First-principles data

DFT-HSE06 predicts that scheelite-type LiBiF4 has a calculated band gap of 6.27 eV.
DFT-HSE06 gives dipotassium tetrafluoroberyllate (K2BeF4) in Pnma a calculated band gap of 9.63 eV.
DFT-HSE06 predicts that Rb3CrN3 in Cmcm has a calculated band gap of 0.56 eV.
DFT-r2SCAN predicts that PaCP in P4/nmm has a calculated band gap of 0.00 eV.
DFT-HSE06 gives LiCdSb in F-43m a calculated band gap of 1.05 eV.
DFT-r2SCAN predicts that Rh6In2Sn3B2 in P-62m has a calculated band gap of 0.00 eV.
DFT-r2SCAN predicts that ZnGa2Te4 in P-42m has a calculated band gap of 1.03 eV. Experimentally, ZnGa2Te4 (defect chalcopyrite, I-4) has a band gap of 1.35 eV (298 K, structure assignment uncertain).
DFT-HSE06 gives Ca2LuAgSe4 in Cmmm a calculated band gap of 2.73 eV.